Calculated properties

When KNaAg$_{4}$V$_{2}$O$_{8}$ (P$\bar{1}$) is calculated with r²SCAN+rVV10, the magnetic moment is 0.0 μB/atom. We ran DFT-r2SCAN on TiRe$_{5}$N$_{3}$ (P6$_{3}$mc) and found that its shear modulus μ is 241 GPa and its elastic modulus (E) is 599 GPa. When AgSc$_{15}$O$_{16}$(SeO$_{3}$)$_{8}$ (P1) is calculated with DFT-r2SCAN, the D$_{calc}$ is 3.95 g/cm3, the energy relative to competing phases is 17 meV atom⁻¹ and the cohesive energy (E$_{coh}$) is 5.67 eV/atom. When the (013) surface plane of NbCoSi (Pnma) (treated as non-magnetic) is calculated with DFT-r2SCAN, the work function is 4.4 eV. When Pr$_{2}$ZrS$_{5}$ (Pnma) is calculated with DFT-r2SCAN, the shear modulus μ is 42 GPa and the elastic modulus (E) is 108 GPa. We ran DFT-r2SCAN on Co$_{2}$Ir$_{3}$ (R$\bar{3}$m) and found that its shear modulus μ is 184 GPa and its elastic modulus (E) is 458 GPa. When Ba$_{2}$La$_{2}$Bi$_{3}$ (R$\bar{3}$m) is calculated with DFT-r2SCAN, the D$_{calc}$ is 6.15 g/cm3, the energy relative to competing phases is 105 meV atom⁻¹ and the cohesive energy (E$_{coh}$) is 3.79 eV/atom. We ran DFT-PBEsol on the (10$\bar{1}$0) surface plane of NbPd$_{3}$ (P6$_{3}$/mmc) and found that its work function is 4.9 eV. When Fe$_{8}$AuAl (R3m) is calculated with DFT-r2SCAN, the shear modulus μ is 56 GPa and the elastic modulus (E) is 151 GPa. When the (113) surface plane of W$_{4}$Ni$_{2}$Rh$_{3}$Ir$_{7}$ (P$\bar{4}$m2) (treated as non-magnetic) is calculated with DFT-r2SCAN, the specific surface energy is 2.8 J m-2. When Cs$_{2}$Cu$_{2}$SnO$_{4}$ (C2/c) is calculated with DFT-r2SCAN, the heat of formation is -1.3 eV/atom. We ran DFT-HSE06 on Ba$_{3}$BiBO$_{3}$ (P6$_{3}$/mmc) and found that its computed bandgap is 2.3 eV. We ran DFT-r2SCAN on Co$_{5}$Ga (C2/m) and found that its D$_{calc}$ is 8.93 g/cm3, its energy relative to competing phases is 41 meV atom⁻¹, its cohesive energy (E$_{coh}$) is 4.43 eV/atom and its total DOS at the Fermi energy is 0.71 per eV per atom. We ran DFT-HSE06 on Si3O3(PO4)2 (P-3c1) and found that its computed E$_{g}$^dir is 7.48 eV. When β-As$_{2}$Te$_{3}$ is calculated with r²SCAN+rVV10, the E$_{exfol}$ is 22.4 meV/Å². When W$_{4}$SiTe$_{8}$ (F$\bar{4}$3m) is calculated with DFT-HSE06, the computed bandgap is 0.0 eV. When MgNi$_{6}$SnN$_{2}$ (Fm$\bar{3}$m) is calculated with DFT-r2SCAN, the incompressibility is 196 GPa. When BaMn$_{2}$AsN (Cmcm) is calculated with DFT-r2SCAN, the shear modulus μ is 49 GPa and the elastic modulus (E) is 117 GPa. We ran DFT-r2SCAN on Ti$_{4}$Au$_{3}$N$_{2}$ (P6$_{3}$/mmc) and found that its D$_{calc}$ is 10.78 g/cm3, its energy relative to competing phases is 61 meV atom⁻¹, its cohesive energy (E$_{coh}$) is 5.39 eV/atom and its total DOS at the Fermi energy is 0.74 per eV per atom. We ran DFT-PBEsol on the (10$\bar{1}$1) surface plane of ReB$_{3}$ (P$\bar{6}$m2) and found that its specific surface energy is 3.8 J m-2. When AuSb2 (Pa-3) is calculated with DFT-r2SCAN, the heat of formation is -0.1 eV/atom. When AuSb2 (Pa-3) is measured, the formation enthalpy is -19.5 kJ/mol (298 K). When delafossite LuAgO$_{2}$ (R$\bar{3}$m) is calculated with DFT-r2SCAN, the volume per atom is 16 A^3/atom. When the (001) surface plane of PbSnP$_{4}$N$_{8}$ (Pc) is calculated with r²SCAN+rVV10, the specific surface energy is 1.4 J m-2. We ran DFT-r2SCAN on CaMgCuH5 (Ama2) and found that its volume per atom is 10 A^3/atom. We ran DFT-r2SCAN on the (031) surface plane of Ca$_{3}$CuAu$_{6}$Ge$_{4}$ (Imm2) and found that its specific surface energy is 0.9 J m-2. We ran r²SCAN+rVV10 on the (0001) surface plane of Ga$_{2}$S$_{3}$ (P321) and found that its specific surface energy is 0.1 J m-2. We ran r²SCAN+rVV10 on CsYSe$_{2}$ (R$\bar{3}$m) and found that its incompressibility is 40 GPa. When the (010) surface of Zn5In2Sn5N12 (Cm) is calculated with r²SCAN+rVV10, the specific surface energy is 1.5 J m-2. We ran DFT-r2SCAN on the (11-20) surface of Mn2Ni3In (P-3m1) and found that its work function is 4.6 eV. When CuZrNS (R-3m) is calculated with DFT-r2SCAN, the computed E$_{g}$^dir is 1.39 eV. We ran DFT-r2SCAN on the (010) surface plane of Mg$_{2}$CdZn$_{2}$Se$_{5}$ (Imm2) and found that its specific surface energy is 0.4 J m-2. When MoTc$_{2}$Ge (Fm$\bar{3}$m) is calculated with DFT-r2SCAN, the shear modulus μ is 91 GPa and the elastic modulus (E) is 245 GPa.